{"formula": "amorphous In-Zn-O with In:Zn = 2:1", "case": "In atom (bonded to 5 O; 3.99 Å from the defect) at an O vacancy (charge +2; the missing O was bonded to 3 In and 1 Zn; nearest metals In at 2.3 Å, In at 2.5 Å, In at 2.6 Å, In at 2.8 Å and Zn at 2.9 Å)", "xc": "LAK on r²SCAN geometries", "remark": "such values missed their lab check, which had only other elements; a learned potential made the glass; includes a lasting rearrangement of the glass", "quadrupole coupling C_Q of ¹¹⁵In [MHz]": 216}
{"formula": "In-Ga-Zn oxide (amorphous, 3:2:1 metal atomic ratio)", "case": "In atom (bonded to 5 O; 2.78 Å from the defect) at interstitial H (charge -1; as H on metal; nearest metals Ga at 1.6 Å, In at 2.3 Å, Zn at 2.7 Å, In at 2.8 Å and In at 3.3 Å)", "xc": "LAK on r²SCAN geometries", "remark": "such values missed their lab check, which had only other elements; a learned potential made the glass; usually not the lowest form at this charge", "quadrupole coupling C_Q of ¹¹⁵In [MHz]": 185}
{"formula": "amorphous In-Zn-O with In:Zn = 1:1", "case": "In atom (bonded to 5 O; 3.09 Å from the defect) at interstitial H (charge -1; as H on metal; nearest metals In at 1.8 Å, Zn at 2.6 Å, In at 3.1 Å, Zn at 3.1 Å and Zn at 3.1 Å)", "xc": "HSE06 on r²SCAN geometries", "remark": "such values missed their lab check, which had only other elements; a learned potential made the glass; usually not the lowest form at this charge", "quadrupole coupling C_Q of ¹¹⁵In [MHz]": 224}
{"formula": "In-Ga-Zn oxide (amorphous, 2:1:3 metal atomic ratio)", "case": "In atom (bonded to 6 O; 2.45 Å from the defect) at interstitial H (charge +1; as a hydroxyl; nearest metals Zn at 2.4 Å, Ga at 2.4 Å, In at 2.4 Å, Zn at 2.6 Å and In at 2.7 Å)", "xc": "LAK on r²SCAN geometries", "remark": "such values missed their lab check, which had only other elements; a learned potential made the glass; includes a lasting rearrangement of the glass", "quadrupole coupling C_Q of ¹¹⁵In [MHz]": -182}
{"formula": "amorphous In-Ga-Zn oxide (In:Ga:Zn = 2:3:1)", "case": "In atom (bonded to 5 O at 2.09 to 2.17 Å), defect-free, quenched sample 8", "xc": "r²SCAN with semicore states", "remark": "such values missed their lab check, which had only other elements; a learned potential made the glass", "quadrupole coupling C_Q of ¹¹⁵In [MHz]": 139}
{"formula": "amorphous In-Ga-Zn oxide (In:Ga:Zn = 4:1:1)", "case": "In atom (bonded to 6 O; 2.76 Å from the defect) at an O vacancy holding two H (charge +2; as one H on metal and a hydroxyl; the missing O was bonded to 3 In; nearest metals In at 2.1 Å, In at 2.1 Å, In at 2.2 Å, In at 3.0 Å and In at 3.5 Å)", "xc": "DFT (r2SCAN)", "remark": "such values missed their lab check, which had only other elements; a learned potential made the glass; the structure isn't a minimum in HSE06", "quadrupole coupling C_Q of ¹¹⁵In [MHz]": -195, "field-gradient asymmetry η": 0.81}
{"formula": "amorphous In-Ga oxide (In:Ga = 1:1)", "case": "In atom (bonded to 6 O; 3.16 Å from the defect) at interstitial H (charge -1; as a hydroxyl; nearest metals Ga at 2.3 Å, Ga at 2.5 Å, In at 2.5 Å, In at 3.2 Å and In at 3.2 Å)", "xc": "LAK on r²SCAN geometries", "remark": "such values missed their lab check, which had only other elements; a learned potential made the glass; metals trap two of the electrons, and in HSE06 such forms are almost never as stable as charge +1; includes a lasting rearrangement of the glass", "quadrupole coupling C_Q of ¹¹⁵In [MHz]": -239}
{"formula": "amorphous In-Ga-Zn oxide (In:Ga:Zn = 10:1:1)", "case": "In atom (bonded to 5 O; 3.27 Å from the defect) at interstitial H (charge +1; as a hydroxyl; nearest metals In at 2.7 Å, In at 2.7 Å, In at 2.9 Å, Zn at 3.1 Å and In at 3.1 Å)", "xc": "HSE06 on r²SCAN geometries", "remark": "such values missed their lab check, which had only other elements; a learned potential made the glass", "quadrupole coupling C_Q of ¹¹⁵In [MHz]": 221}
{"formula": "In-Ga-Zn oxide (amorphous, 1:3:2 metal atomic ratio)", "case": "In atom (bonded to 5 O; 2.54 Å from the defect) at interstitial H (charge +1; as a hydroxyl; nearest metals Ga at 2.4 Å, In at 2.5 Å, In at 2.5 Å, Zn at 2.7 Å and Ga at 2.9 Å)", "xc": "LAK on r²SCAN geometries", "remark": "such values missed their lab check, which had only other elements; a learned potential made the glass", "quadrupole coupling C_Q of ¹¹⁵In [MHz]": -245}
{"formula": "am-In2O3", "case": "In atom (bonded to 6 O at 2.08 to 2.38 Å), melt-quench model no. 6, without defects", "xc": "LAK on r²SCAN geometries", "remark": "such values missed their lab check, which had only other elements; a learned potential made the glass", "quadrupole coupling C_Q of ¹¹⁵In [MHz]": -248}
{"formula": "amorphous In-Ga-O with In:Ga = 2:1", "case": "In atom (bonded to 6 O; 3.56 Å from the defect) at an O vacancy holding two H (charge 0; as two H on metals; the missing O was bonded to 2 In and 2 Ga; nearest metals In at 1.9 Å, Ga at 2.1 Å, In at 2.1 Å, Ga at 2.9 Å and Ga at 3.4 Å)", "xc": "DFT (r2SCAN)", "remark": "such values missed their lab check, which had only other elements; a learned potential made the glass; includes a lasting rearrangement of the glass", "quadrupole coupling C_Q of ¹¹⁵In [MHz]": -210, "field-gradient asymmetry η": 0.76}
{"formula": "In-Ga-Zn oxide (amorphous, 5:1:6 metal atomic ratio)", "case": "In atom (bonded to 5 O at 2.09 to 2.27 Å), melt-quench model no. 7, without defects", "xc": "LAK on r²SCAN geometries", "remark": "such values missed their lab check, which had only other elements; a learned potential made the glass", "quadrupole coupling C_Q of ¹¹⁵In [MHz]": -172}
{"formula": "amorphous In-Ga-O with In:Ga = 3:1", "case": "In atom (bonded to 5 O; 3.93 Å from the defect) at two interstitial H from a split H2 (charge 0; as one H on metal and a hydroxyl; the metals nearest to either H are In at 1.9 Å, In at 2.4 Å, Ga at 2.4 Å, In at 2.5 Å and In at 2.9 Å)", "xc": "LAK on r²SCAN geometries", "remark": "such values missed their lab check, which had only other elements; a learned potential made the glass", "quadrupole coupling C_Q of ¹¹⁵In [MHz]": 295}
{"formula": "amorphous In-Zn-O with In:Zn = 5:1", "case": "In atom (bonded to 5 O; 3.60 Å from the defect) at an O vacancy (charge +2; the missing O was bonded to 4 In; nearest metals In at 1.8 Å, In at 2.4 Å, In at 2.9 Å, In at 3.0 Å and Zn at 3.2 Å)", "xc": "LAK on r²SCAN geometries", "remark": "such values missed their lab check, which had only other elements; a learned potential made the glass", "quadrupole coupling C_Q of ¹¹⁵In [MHz]": -112}
{"formula": "In-Ga-Zn oxide (amorphous, 3:1:1 metal atomic ratio)", "case": "In atom (bonded to 6 O; 3.88 Å from the defect) at an O vacancy holding one H (charge -1; as H on metal; the missing O was bonded to 2 In and 2 Zn; nearest metals Zn at 1.7 Å, In at 1.9 Å, Zn at 2.2 Å, In at 2.4 Å and Zn at 3.3 Å)", "xc": "DFT (r2SCAN)", "remark": "such values missed their lab check, which had only other elements; a learned potential made the glass; it may ionize in a larger cell; metals trap two of the electrons, and in HSE06 such forms are almost never as stable as charge +1", "quadrupole coupling C_Q of ¹¹⁵In [MHz]": 234, "field-gradient asymmetry η": 0.65}
{"formula": "amorphous In-Ga-Zn oxide (In:Ga:Zn = 4:2:3)", "case": "In atom (bonded to 5 O; to 6 O without the defect; 3.54 Å from the defect) at an O vacancy with one H 2.8 Å away (charge -1; as H on metal; the missing O was bonded to 3 In; the metals nearest to the vacant site are In at 1.9 Å, In at 2.0 Å, In at 2.5 Å, In at 3.1 Å and In at 3.2 Å)", "xc": "LAK on r²SCAN geometries", "remark": "such values missed their lab check, which had only other elements; a learned potential made the glass; metals trap two of the electrons, and in HSE06 such forms are almost never as stable as charge +1", "quadrupole coupling C_Q of ¹¹⁵In [MHz]": 274}